First-principles data

dimerized (100) surface of Si₀.₅Ge₀.₅ with (2×1) periodicity and one chlorine atom adsorbed on each dimer atom, surface Ge atom (bonded to 3 Si, and to C of the adsorbate; 1.9 Å below the adsorbate-free surface's top heavy atom) beside reacted GaEt3 (split into C4H10ClGa (with Cl from the slab, on Cl) and C2H5 (on Ge)), coverage 0.82 × 10¹⁴ cm⁻² | r2SCAN+rVV10 (remark: one random arrangement of the alloy; other products may be lower) | minimum Ge–Si bond length: 2.41 Å | distance from Ge to its farthest bonded Si neighbor: 2.46 Å | substrate–adsorbate bond distance d(Ge–C): 1.98 Å